Simulation summary

With r²SCAN on HSE06 geometries, we obtain for the (Al$_{\mathrm{Ga}}$–Mn$_{\mathrm{Ga}}$) defect complex in wurtzite GaN (space group P6$_3$mc) (charge 0, spin 2, about Cs symmetry, nucleus: Ga with 4 N at 1.94 to 1.98 Å, 3.16 Å from the atom with the most spin) (remark: the isotropic part lacks core polarization; in a test radical the isotropic part was over 25% off the all-electron value) a ⁶⁹Ga isotropic hyperfine coupling of 13.4 MHz and a ⁶⁹Ga anisotropic hyperfine parameter b (A∥ = a + 2b) of 0.60 MHz.
Calculations on the (C$_{\mathrm{O}}$–Li$_{\mathrm{Ga}}$) defect complex in beta-Ga$_2$O$_3$ (charge +1, spin 1/2, on the Ga site with 6 O at a mean 2.00 Å and the O site with 4 Ga at a mean 2.01 Å, about Cs symmetry, nucleus: Ga with 5 O at 1.91 to 2.00 Å, 3.41 Å from the atom with the most spin, mean of 2 alike) with HSE06 hybrid DFT (remark: this charge is never the stable one; the isotropic part lacks core polarization) yield a ⁶⁹Ga isotropic hyperfine coupling of 20.9 MHz and a ⁶⁹Ga anisotropic hyperfine parameter b (A∥ = a + 2b) of 1.53 MHz.